DFT results

Formula; Space group; System; Theory; Remark; γ_surf [J m⁻²]
CaMgP; I4/mmm; (100) surface, 8.2 Å film; LDA; -; 1.1
Ga-Al-Bi compound GaAlBi2; I-42d; (110) slab, 6.7 Å film; MS-B86bl; doubtful: it includes the strain energy of another functional's geometry; 0.4
NiIn3; P42/mnm; (100) surface, 13.5 Å film; GAM; doubtful: it includes the strain energy of another functional's geometry; 0.6
sodium calcium phosphide (NaCaP); F-43m; (110) slab, 4.7 Å film; r²SCAN+D3(BJ); -; 0.7
antiferroelectric potassium cyanide(001); -; 15.8 Å film; HSE06; -; 0.3
yttrium ruthenium phosphide (YRu4P2); P42/mnm; (001) slab, 5.6 Å film; vdW-DF2; doubtful: it includes the strain energy of another functional's geometry; 1.7
titanium selenide (Ti2Se); C2/m; (100) slab, 13.7 Å film; HISS; doubtful: it includes the strain energy of another functional's geometry; 1.1
Hf6PtP2; P-62m; (10-10) surface, 19.0 Å film; r²SCAN; -; 1.7
C2GaSbSc4(11-20); P-6m2; 6.6 Å film; HSE06; doubtful: it includes the strain energy of another functional's geometry; 1.4
vanadium carbide (V3C); Pmmn; (100) slab, 10.4 Å film; r²SCAN+D3(BJ); -; 3.4
FO3SeY(001); P21/c; 3.5 Å film; PBEsol; -; 0.4
AgInSe2; R-3m; (11-20) surface, 5.9 Å film; HSE06; doubtful: it includes the strain energy of another functional's geometry; 0.5
nickel tungsten phosphide (NiWP2); P63/mmc; (10-10) slab, 8.6 Å film; r²SCAN; -; 1.9
BeCdSSe; P3m1; (11-20) surface, 13.3 Å film; r²SCAN+rVV10; doubtful: it includes the strain energy of another functional's geometry; 0.1
potassium palladium sulfide (K2PdS2); Immm; (100) slab, 7.2 Å film; r²SCAN+D3(BJ); -; 1.0
Ti-Mo compound Ti3Mo5; C2/m; (010) slab, 9.0 Å film; SevenNet-l3i5 (machine-learned potential); -; 2.2
Np; Pnma; (001) surface, 3.5 Å film; PBEsol; -; 2.8
potassium sodium carbide (KNaC2); Pnma; (010) slab, 8.2 Å film; LDA; doubtful: it includes the strain energy of another functional's geometry; 0.5
FeB-type lanthanum monosilicide(001); -; 6.0 Å film; PBEsol; -; 1.1
ScGeTaO6; P42nm; (100) surface, 4.6 Å film; SevenNet-0 (machine-learned potential); -; 0.8
cadmium tin selenide (CdSn4Se5); I4/mmm; (001) slab, 14.7 Å film; PBEsol; -; 0.3
Pt-Ni compound PtNi3; R-3m; (11-20) slab, 3.9 Å film; MEAM (force field); -; 1.9
calcium nickel arsenide (Ca6NiAs2); P-62m; (10-10) slab, 6.8 Å film; r²SCAN+rVV10; doubtful: it includes the strain energy of another functional's geometry; 0.6
Ba-Au-Ga-Al compound BaAu2GaAl; P4/nmm; (100) slab, 6.9 Å film; MACE-MPA-0 (machine-learned potential); -; 0.6
Ni-Cu compound NiCu; R-3m; (10-11) slab, 4.3 Å film; LDA; doubtful: it includes the strain energy of another functional's geometry; 2.8
AsC2SbTa4(11-20); P-6m2; 5.0 Å film; SevenNet-0 (machine-learned potential); -; 1.6
Pt2NiSi4; R-3m; (11-20) surface, 5.7 Å film; HSE06; doubtful: it includes the strain energy of another functional's geometry; 1.4
Y-Cu-In compound Y5CuIn4; P4/mmm; (110) slab, 4.9 Å film; r²SCAN; -; 0.9
Y-Pt-Bi compound Y2Pt2Bi; P4/mbm; (100) slab, 7.9 Å film; r²SCAN+SOC; doubtful: it includes the strain energy of another functional's geometry; 1.2
Hf-Ti-Zn compound HfTi2Zn3; P4/mmm; (110) slab, 8.9 Å film; PET-OMat-S (machine-learned potential); -; 1.7
Sc-Ir-Ga compound ScIrGa; Pnma; (001) slab, 11.2 Å film; PET-OMat-S (machine-learned potential); -; 1.6
FePd3Au; C2/c; (001) surface, 4.5 Å film; PBEsol; -; 1.6